With r2SCAN on r2SCAN+rVV10 geometries, we obtain for a Ga atom (in C2H6GaO; bonded to C and O, and to 2 O of the surface) of the adsorbed product of the step O-GaEt2* + H2O → O-GaEt(OH)* + C2H6 (earlier: GaEt3 binds at O-H and loses Et as C2H6) on a-InGaZnO₄ functionalized with OH at 6.9 groups/nm² (coverage 0.86 per nm²) (remark: one small patch, and a learned potential made the glass; the surface is metastable, as it has a lower form; the product may have lower forms) a Bader charge on Ga in the ground state of 1.66 e, a net Bader charge of the core-ionized gallium atom, core-hole charge included of 1.98 e and a change in adsorbate Bader electron population from the ground state to the core-hole state (overestimates electron transfer) of 0.35. Calculations on a surface Ga atom (bonded to 3 As, and to Cl of the adsorbate; 0.2 Å below the adsorbate-free surface's top heavy atom) beside reacted SiCl4 (split into Cl3Si (on As) and Cl (on Ga)) on pristine GaAs (110) facet (coverage 0.74 per nm²) with r2SCAN on r2SCAN+rVV10 geometries (remark: other products may be lower) yield a Bader charge on Ga in the ground state of 0.94 e and a net Bader charge of the core-ionized gallium atom, core-hole charge included of 0.94 e. Calculations on C on O's site next to Cl on O's site in β-Ga2O3 (C2/m) (charge -1, on the O site with 4 Ga at 1.87 to 2.07 Å and the O site with 3 Ga at 1.84 to 1.94 Å) with r²SCAN yield an average Bader charge of 2 Ga atoms 1.7 Å from the defect center of 1.76 e, an average Bader charge of 2 O atoms 2.5 Å from the defect center of -1.32 e, a Ga Bader charge (one atom, 2.6 Å from the defect center) of 1.77 e, an average Bader charge of 2 O atoms 2.8 Å from the defect center of -1.30 e, a Ga Bader charge (one atom, 3.3 Å from the defect center) of 1.66 e and a Ga Bader charge (one atom, 3.4 Å from the defect center) of 1.85 e. Calculations on S on N's site next to a vacancy of N in wurtzite GaN (P63mc) (charge 0) with r²SCAN yield a Ga Bader charge (one atom, 1.4 Å from the defect center) of 0.94 e, an average Bader charge of 2 Ga atoms 2.4 Å from the defect center of 1.08 e, a Ga Bader charge (one atom, 2.5 Å from the defect center) of 1.54 e, an average Bader charge of 2 N atoms 2.8 Å from the defect center of -1.60 e, an average Bader charge of 2 N atoms 2.9 Å from the defect center of -1.60 e and a Ga Bader charge (one atom, 3.2 Å from the defect center) of 1.18 e.